Simulation summary

Formula; Space group; Functional; Largest spin moment on one atom [μB]
SnVS4; P-3m1; HISS; 1.140